Simulation summary

compound  symmetry  measured  method  mass density [g/cm3]  decomposition energy ΔE$_{d}$ (compound minus competing phases) [meV per atom]  cohesive energy [eV per atom]
CdAl2Te4  Pc  CdAl2Te4 (defect chalcopyrite or defect stannite): density 5.1 g/cm³ (298 K)  r2SCAN+rVV10  4.96  5  3.22
Ta$_{5}$CuBiAg$_{5}$Cs$_{12}$Te$_{24}$  F222, orthorhombic  -  r2SCAN+rVV10  5.52  25  3.53